Simulation summary

Calculations on the reaction O-SiMe2Cl* + H2O → O-SiMe2(OH)* + HCl (co-reactant's ligand exchange; following O-H* + SiMe2Cl2 → O-SiMe2Cl* + HCl; the grafted Si is bonded to one O of the surface) on α-cristobalite SiO2(101) with 4.9 single silanols per nm² (1.63 nm² cell) with HSE06-D3(BJ)//r2SCAN+rVV10 yield a vacuum-referenced LUMO level of the slab after the step and desorption of any gaseous product of -1.24 eV.